Simulation summary

## orthorhombic WMoAlB2 (space group Cmcm, #63), spin-orbit: if heavy
the Boltzmann equation for a metal (on r2SCAN's electron-phonon coupling, with PBEsol's spin-orbit correction) results
phonon-limited resistivity at 300 K in r2SCAN, with any correction for spin-orbit coupling: 14.27 μΩ cm
phonon-limited resistivity at 300 K along the best direction in r2SCAN, with any correction for spin-orbit coupling: 7.04 μΩ cm
ratio of the highest to the lowest resistivity by direction in r2SCAN, with any correction for spin-orbit coupling: 6.44
mean free path of electrons at 300 K in r2SCAN, with any correction for spin-orbit coupling: 9.0 nm
Drude lifetime of the electrons at 300 K in r2SCAN, with any correction for spin-orbit coupling: 15.0 fs
resistivity at 300 K of a square wire 8 nm wide in r2SCAN, with any correction for spin-orbit coupling: 12.1 μΩ cm